First-principles data

We ran r²SCAN+U on Mg30ZnSnO32 (P4/mmm) and found that its G is 119 GPa and its modulus of elasticity is 287 GPa.

When Sc3IrAl3Si2 (P-62m) is calculated with PBEsol, the G is 87 GPa and the modulus of elasticity is 210 GPa.

When Y9In3O2 (P-3m1) is calculated with r2SCAN, the G is 42 GPa and the modulus of elasticity is 105 GPa.

When scheelite-type NaTcO4 is calculated with r2SCAN, the G is 16 GPa and the modulus of elasticity is 41 GPa.

We ran r2SCAN on defect chalcopyrite ZnIn2Te4 and found that its G is 17 GPa and its modulus of elasticity is 42 GPa.

When Mn6Co5Ge (P3m1) is calculated with r2SCAN, the G is 98 GPa and the modulus of elasticity is 243 GPa.

When K2CoO2 (P21/c) is calculated with r²SCAN+U, the G is 14 GPa and the modulus of elasticity is 36 GPa.

When Ti6Ga4N (C2221) is calculated with r2SCAN, the G is 75 GPa and the modulus of elasticity is 190 GPa.

We ran r2SCAN on Cu7Ag (Pmmm) and found that its G is 46 GPa and its modulus of elasticity is 125 GPa.

When Na2MgSnS4 (P2/m) is calculated with r²SCAN+rVV10, the G is 36 GPa and the modulus of elasticity is 89 GPa.

When Ca2Rh3Au (R-3m) is calculated with PBEsol, the G is 60 GPa and the modulus of elasticity is 157 GPa.

When In2HfO5 (Pnma) is calculated with r2SCAN, the G is 64 GPa and the modulus of elasticity is 168 GPa.

When Gd3CuO6 (P-1) is calculated with r²SCAN+U, the G is 58 GPa and the modulus of elasticity is 153 GPa.

We ran r2SCAN on Sc4PtGa3 (Pmm2) and found that its G is 48 GPa and its modulus of elasticity is 123 GPa.

When CsGdCoO3 (Cmcm) is calculated with r²SCAN+U, the G is 25 GPa and the modulus of elasticity is 65 GPa.

When ordered Cd0.5Zn0.5Te0.5Se0.5 (R3m) is calculated with r²SCAN+rVV10, the G is 19 GPa and the modulus of elasticity is 51 GPa.